| Crystal | Case | Functional | Remark | log10(equilibrium coverage) of the molecularly adsorbed species at 250 °C, as a fraction of sites and with reactions neglected |
|---|---|---|---|---|
| Si(100)-2×1:H, with a single H on every dimer atom | dicarbonyl(methylcyclopentadienyl)(nitrosyl)molybdenum adsorbed, A = 1.18 nm², P = 10 Pa | transition-state theory on ωB97M-V//r²SCAN+rVV10 | not checked against measurements | -7.8 |
| amorphous Al₂O₃ with 7.2 OH per 100 Å² of surface | bis(tert-butylimido)bis(dimethylamido)molybdenum adsorbed on a full inhibitor layer of bis(dimethylamino)dimethylsilane (bound by SiMe2(NMe2)2 + H* → SiC4H12N* + C2H7N; 1.8 per nm²), less one molecule per cell,, A = 1.11 nm², P = 10 Pa | transition-state theory on optB88-vdW//r²SCAN+rVV10 | not checked against measurements; crowded by its periodic images; it binds more strongly between the inhibitors; one patch of a glass that a learned potential made; rates may be too high at low temperature; the slab has a lower form; with estimated vibrations | -1.1 |
| a-Si₃N₄ slab terminated by NH₂ (4.3 nm⁻²) and NH (4.3 nm⁻²) | RuO4 adsorbed on a full inhibitor layer of 1,2,4-triazole (bound by triazole + NH2* → C2H2N3* + NH3; 3.4 per nm²), less one molecule per cell,, A = 1.16 nm², P = 10 Pa | transition-state theory on r²SCAN+rVV10 | not checked against measurements; one patch of a glass that a learned potential made; the slab has a lower form; with estimated vibrations | -6.2 |
| hydroxylated monoclinic ZrO2(-111), with 4.5 bridging OH per nm² | tetrakis(dimethylamido)hafnium adsorbed on a full inhibitor layer of (dimethylamino)trimethylsilane (bound by SiMe3(NMe2) + H* → SiC3H9* + C2H7N; 3.0 per nm²), less one molecule per cell,, 1.33 nm² cell, gas at 10 Pa | transition-state theory on HSE06-D3(BJ)//r²SCAN+rVV10 | not checked against measurements; with estimated vibrations | -9.6 |
| bare W(110) | (cyclopentadienyl)tris(dimethylamido)hafnium adsorbed on a full inhibitor layer of butylamine (bound by BuNH2 → C4H10N* + ½ H2; 6.1 per nm²), less one molecule per cell,, 1.48 nm² cell, gas at 10 Pa | transition-state theory on optB88-vdW//r²SCAN+rVV10 | not checked against measurements; with estimated vibrations | -6.9 |
| clean Cu(111) | methoxo(methyl)bis(methylcyclopentadienyl)hafnium adsorbed on a full inhibitor layer of acetic acid (bound by AcOH → C2H3O2* + ½ H2; 6.7 per nm²), less one molecule per cell,, A = 1.48 nm², P = 10 Pa | transition-state theory on optB88-vdW//r²SCAN+rVV10 | not checked against measurements; the inhibitors move aside, over an unknown barrier; with estimated vibrations | -7.2 |
| bare Ru(0001) | bis(ethylcyclopentadienyl)ruthenium adsorbed on a full inhibitor layer of 1,2,4-triazole (bound by triazole → C2H3N3*; 3.8 per nm²), 1.57 nm² cell, gas at 10 Pa | transition-state theory on r²SCAN+rVV10 | not checked against measurements; with estimated vibrations | -6.6 |
| clean Mo(110) | tricarbonyl(cycloheptatriene)molybdenum adsorbed on a full inhibitor layer of 3-hexyne (bound by hexyne → C6H9* + ½ H2; 3.3 per nm²), less one molecule per cell,, A = 1.54 nm², P = 10 Pa | transition-state theory on optB88-vdW//r²SCAN+rVV10 | not checked against measurements; with estimated vibrations | -8.9 |